DFT results

Compound  Symmetry  Case  Method  Remark  Result
monoclinic HfO2  -  C-Nb pair (C_O–Nb_Hf), charge -1, on the O site with 4 Hf at 2.14 to 2.25 Å  DFT-r2SCAN  such values missed their lab check  initial-state O 1s binding-energy shift from the perfect crystal (mean over 2 atoms 3.3 Å from the defect's centre) -0.29 eV; initial-state O 1s binding-energy shift from the perfect crystal (one atom 3.4 Å from the defect's centre) -0.22 eV; initial-state O 1s binding-energy shift from the perfect crystal (one atom 3.5 Å from the defect's centre) -0.22 eV; initial-state O 1s binding-energy shift from the perfect crystal (one atom 3.7 Å from the defect's centre) -0.25 eV; initial-state O 1s binding-energy shift from the perfect crystal (one atom 4.7 Å from the defect's centre) -0.30 eV; initial-state O 1s binding-energy shift from the perfect crystal (one atom 5.0 Å from the defect's centre) -0.29 eV
ordered Hf0.5Zr0.5O2  Pc, #7  Ga-Ga pair (Ga_Hf–Ga_Hf), polar orthorhombic phase, Hf and Zr in alternate (001) planes, charge -2  DFT-r2SCAN  such values missed their lab check  initial-state O 1s binding-energy shift from the perfect crystal (one atom 1.1 Å from the defect's centre) -0.50 eV; initial-state O 1s binding-energy shift from the perfect crystal (one atom 1.6 Å from the defect's centre) -0.92 eV; initial-state O 1s binding-energy shift from the perfect crystal (one atom 2.5 Å from the defect's centre, the lower in value of 2 sorts there) -0.50 eV; initial-state O 1s binding-energy shift from the perfect crystal (one atom 2.5 Å from the defect's centre, the higher in value of 2 sorts there) -0.39 eV; initial-state O 1s binding-energy shift from the perfect crystal (one atom 2.8 Å from the defect's centre) -0.45 eV; initial-state O 1s binding-energy shift from the perfect crystal (one atom 2.9 Å from the defect's centre, the lower in value of 2 sorts there) -0.35 eV
baddeleyite (ZrO2)  -  C-Sr pair (C_O–Sr_Zr), charge 0, on the O site with 3 Zr at 2.05 to 2.16 Å  DFT-r2SCAN  such values missed their lab check  initial-state O 1s binding-energy shift from the perfect crystal (one atom 2.3 Å from the defect's centre) 1.73 eV; initial-state O 1s binding-energy shift from the perfect crystal (one atom 2.5 Å from the defect's centre) -0.25 eV; initial-state O 1s binding-energy shift from the perfect crystal (one atom 2.6 Å from the defect's centre, the lower in value of 2 sorts there) -0.55 eV; initial-state O 1s binding-energy shift from the perfect crystal (one atom 2.6 Å from the defect's centre, the higher in value of 2 sorts there) 1.57 eV; initial-state O 1s binding-energy shift from the perfect crystal (one atom 2.9 Å from the defect's centre) 0.23 eV; initial-state O 1s binding-energy shift from the perfect crystal (one atom 3.0 Å from the defect's centre) 0.13 eV